the reaction Ru(C6H6)(tmm)* → Ru(CH2C(CH)CH2)(C6H6)* + H* on Ru(0001) precovered with 10.1 O per nm², 1.59 nm² cell, tmm: trimethylenemethane by harmonic transition-state theory on r2SCAN+rVV10//rev-vdW-DF2 (remark: the same calculation in rev-vdW-DF2 missed its lab check on clean surfaces' barriers; any barrier to entering the layer is left out; may be too fast, as any rise to the separated fragments isn't counted) → base-10 logarithm of the reaction probability per incident gas molecule at 300 °C, if not blocked by the layer -1.4